Formula, Symmetry, Method, Remark, Enthalpy of mixing ΔH_mix from the Fm-3m end members Cs2AgInBr6 and K2AgInBr6 [meV/atom]
CsKAgInBr6, F-43m, HSE, doubtful: it includes the strain energy of another functional's geometry, 0.779